First-principles data

alpha-Al2O3, Y atom occupying an Al lattice site adjacent to an Y atom occupying an Al lattice site, defect charge +1, electron spin 1/2, point symmetry ~C1 by PBEsol on HSE06 geometries => net spin on all the Al atoms -0.01 electrons, net spin on all the O atoms 1.00 electrons, net spin on all the Y atoms 0.01 electrons
gas-phase reaction of RhCl(CO)2 with H2S giving the oxidative-addition product RhH(SH)Cl(CO)2 by PBE0-D3(BJ)//ωB97X-D3(BJ) (remark: the same calculation in ωB97M-V missed its lab check on activation energies) => activation enthalpy at 298 K (from separated reactants, singlet path) -37.3 kJ/mol
Hf in P63/mmc, No. 194, substitutional La by DFT-r2SCAN (remark: not checked against measurements) => solution energy (against bulk La) 1.18 eV
gaseous Y(iPr-fmd)3, name: tris(N,N'-diisopropylformamidinato)yttrium by ωB97M-V without VV10//ωB97X-D3(BJ) => dipole moment 0.01 D
HfZrO4 in Pc, Ta on Hf's site next to interstitial H, an ordered alloy, in its lowest form at each charge by DFT-HSE06 (remark: the supercell may bias an open shell's anisotropy; not checked against measurements) => slope of the formation energy with tensile biaxial strain in the (001) plane (charge -1, Fermi level at the valence band top) 54 meV/%, slope of the formation energy with tensile strain under uniaxial stress along [100] (charge -1, Fermi level at the valence band top) 46 meV/%
the aqueous cleavage of the W-O bond of WO2(OH)-OWO2OH (a cluster model of WO3) by HO2⁻ (keeping its O-O bond), 3 further explicit waters, etchant at 1 mol/L, a path on which the metal first binds the new group by r2SCAN-D4/SMD//B3LYP-D4 (remark: this method missed its lab check; includes the metal's uptake of water; the metal may hold too few waters; forms with a further bridge, which can be much lower, were left out) => Gibbs energy of the reactant complex relative to the separated reactants (25 °C) -119.7 kJ/mol, Gibbs energy of the first transition state relative to the separated reactants (W-O forms, 25 °C) -99.5 kJ/mol, Gibbs energy of the intermediate relative to the separated reactants (with the bond whole and a new group other than water on the metal, 25 °C) -107.2 kJ/mol, Gibbs energy of the second transition state relative to the separated reactants (W-O breaks, 25 °C) -80.6 kJ/mol
amorphous InGaZn4O7 capped with amorphous Al2O3, O atom (bonded to 3 Al at 1.72 to 1.88 Å and 1 Zn at 2.08 Å; 2.4 Å from the defect's centre; 2.0 Å into the amorphous Al2O3 from the interface) at an O vacancy (charge +2; 0.1 Å into the amorphous Al2O3 from the interface) in a stack by PBEsol ΔSCF on HSE06 geometries (remark: atoms' shifts narrowly missed their lab check; one small model of the interface; includes a wider rearrangement of the stack) => core-level O 1s binding-energy shift (relative to the mean line inside the amorphous Al2O3 without the defect) 0.77 eV, initial-state part of the O 1s shift (relative to the mean line inside the amorphous Al2O3 without the defect) 0.83 eV, final-state (screening) part of the O 1s shift (relative to the mean line inside the amorphous Al2O3 without the defect) -0.06 eV
amorphous Ga-Zn mixed oxide with a molar Ga-to-Zn ratio of 2:1, Ga atom (bonded to 4 O; 3.29 Å from the defect) at an O vacancy holding two H (charge +2; as one H on metal and a hydroxyl; the missing O was bonded to 2 Ga and 1 Zn; nearest metals Zn at 1.7 Å, Ga at 1.8 Å, Ga at 3.1 Å, Ga at 3.3 Å and Ga at 3.3 Å) by DFT-r2SCAN (remark: such values missed their lab check; a learned potential made the glass; includes a lasting rearrangement of the glass) => quadrupole coupling C_Q of ⁷¹Ga 19.6 MHz, field-gradient asymmetry η 0.59
amorphous Ga-Zn mixed oxide with a molar Ga-to-Zn ratio of 1:5, O atom (bonded to 1 Ga and 3 Zn; 3.84 Å from the defect) at an O vacancy holding two H (charge +2; as one H on metal and a hydroxyl; the missing O was bonded to 4 Zn; nearest metals Zn at 1.9 Å, Zn at 2.0 Å, Zn at 2.4 Å, Zn at 2.7 Å and Zn at 3.5 Å) by DFT-r2SCAN (remark: not checked against measurements; a learned potential made the glass; without the cell's charged background, about 0.2 eV higher per unit of positive charge; with the core hole its sign may differ) => initial-state O 1s binding-energy shift (relative to its element's mean in the defect-free film) 0.35 eV, initial-state O 1s binding-energy shift (relative to the same atom without the defect) 0.27 eV
monoclinic HfO2, interstitial Li atom adjacent to a Sc atom occupying a Hf lattice site, charge +1, spin 1/2, about C1 symmetry, nucleus: Hf with 7 O at 2.04 to 2.21 Å, 2.21 Å from the atom with the most spin by PBEsol on HSE06 geometries (remark: the isotropic part lacks core polarization) => isotropic ¹⁷⁷Hf hyperfine coupling a -9.26 MHz, axial ¹⁷⁷Hf hyperfine coupling b (A∥ = a + 2b) -0.18 MHz
Ni2Si in Pnma, No. 62, vanadium atom occupying a Si lattice site by RPBE on r2SCAN geometries (remark: not checked against measurements) => solution energy (against bulk V and bulk Si) 1.45 eV
wurtzite GaN in P63mc, Mn on Ga's site next to a vacancy of N, charge +2, spin 3/2, about Cs symmetry, nucleus: Ga with 4 N at 1.93 to 1.98 Å, 3.08 Å from the atom with the most spin, mean of 2 alike by DD-PBE0 on HSE06 geometries (remark: may be spin-contaminated) => quadrupole coupling eQVzz/h of ⁶⁹Ga 10.8 MHz, net spin on the atom (in its Voronoi cell) 0.008 electrons
Al2Pt in Fm-3m, No. 225, fluorite lattice, stretched by the same strain in all directions in the (110) plane, thickness free to change by DFT-r2SCAN => distance between the Al-Al neighbours that the load stretches most (at 0% biaxial strain) 2.949 Å, distance between the Al-Al neighbours that the load stretches most (at 0.8% biaxial strain) 3.003 Å, distance between the Al-Al neighbours that the load stretches most (at 2% biaxial strain) 3.092 Å, distance between the Al-Al neighbours that the load stretches most (at 3% biaxial strain) 3.174 Å
Sc-doped stepped Mo(321) (one dopant atom on the Mo site 4.0 Å below the surface) by rev-vdW-DF2 => height of Sc above the clean surface's top atoms -4.00 Å, displacement of Sc from the lattice site 0.01 Å, distance from Sc to the nearest Mo 2.76 Å, Bader charge of Sc 1.20 e, largest displacement of a host atom 0.09 Å
N solute at the Σ13(510)[001] symmetric tilt grain boundary of fcc Cu, areal solute density 1.02 atoms/nm² by DFT-PBEsol (remark: the same calculation in r2SCAN missed its lab check) => segregation energy from its most stable site in bulk Cu (negative if bound) (most stable site) -1.03 eV
bare (10-10) face of AlN, surface N atom (bonded to 3 Al, and to Si of the adsorbate; 0.2 Å above the adsorbate-free surface's top heavy atom) beside intact adsorbed SiH3(NMe2), adsorbate coverage of 1.08 per nm² by r2SCAN+rVV10 (remark: at best metastable, as a reacted form is lower) => shortest bond length N-Al 1.86 Å, longest bond length N-Al 1.98 Å, bond length N-Si (to the adsorbate) 1.85 Å
the aqueous cleavage of the Si-O bond of Si(OH)2-O in the ring Si(OH)2O(SiH2O)3 (a cluster model of SiO2) by water (helped by NH3), 3 further explicit waters, etchant at 1 mol/L, associative path by ωB97M-V/C-PCM//B3LYP-D4 (remark: this method missed its lab check) => Gibbs energy of the reactant complex relative to the separated reactants (25 °C) 20.6 kJ/mol, Gibbs energy of the first transition state relative to the separated reactants (Si-O forms and H transfer, 25 °C) 58.3 kJ/mol, Gibbs energy of the intermediate relative to the separated reactants (adduct, 25 °C) 44.7 kJ/mol, Gibbs energy of the second transition state relative to the separated reactants (Si-O breaks, 25 °C) 68.4 kJ/mol, Gibbs energy of the product complex relative to the separated reactants (25 °C) 19.8 kJ/mol
clean (110) facet of RuO2, ordered monolayer of the alcohol C4H10O (R-OH → RO* + H*, R = butyl, H* on a surface anion), packing density 3.4 molecules/nm², 2 per supercell by r2SCAN+rVV10 on rev-vdW-DF2 geometries (remark: this kind of calculation missed its lab check; r2SCAN+rVV10's magnetism here may be an artefact; such changes were mostly too negative; without spin, though the layer may be magnetic) => change in work function on coating -0.52 eV
diamond cubic Si in Fd-3m, No. 227, interstitial Cu atom, charge state +1 by r2SCAN + T-matrix (remark: not checked against measurements; rough, as an atom is too loosely held to be harmonic) => lowest resonant phonon-scattering frequency (sharp or broad, from the scattering phase shifts) 1.9 THz
clean (100) facet of TiN, ordered monolayer of the carboxylic acid C13H23F3O2 (R-COOH → RCOO* + ½ H2, R = 12,12,12-trifluorododecyl), packing density 3.2 molecules/nm², 2 per supercell by optB88-vdW on rev-vdW-DF2 geometries (remark: this kind of calculation missed its lab check; such changes were mostly too negative; noisy by about 0.05 eV) => change in work function on coating 0.90 eV
HfC in Fm-3m, No. 225, vacancy-mediated migration of Ru, on the Hf sublattice, in a pair with one Hf vacancy by RPBE on r2SCAN geometries (remark: the same calculation in r2SCAN missed its lab check; a lower path may be missing) => activation energy of diffusion at a fixed vacancy concentration 3.16 eV
clean Rh(111), ordered monolayer of the thiol C12H23F3S (R-SH → RS* + ½ H2, R = 12,12,12-trifluorododecyl), packing density 3.22 molecules/nm², 1 per supercell by optB88-vdW on rev-vdW-DF2 geometries (remark: this kind of calculation missed its lab check; such changes were mostly too negative; noisy by about 0.05 eV) => change in work function on coating -0.25 eV
MoSe2, 5 layers, stacking AbA BcB AbA BcB CaC, anion positions in capital letters, lowest atomic plane first by r2SCAN+rVV10 (remark: not checked against measurements) => mean electrostatic potential at layer 5's atoms minus layer 4's (from the bottom) -55.7 mV, electron transfer upward from layer 4 to layer 5 1.57 ×10¹² cm⁻²
the reaction AlH2(EtCp)* → AlH2* + (EtCp)* on Al-terminated Ni2Al3(10-11) by RPBE//rev-vdW-DF2 (remark: the top lies below the separated reactants or products) => energy of the transition state relative to the gas-phase reactant -0.93 eV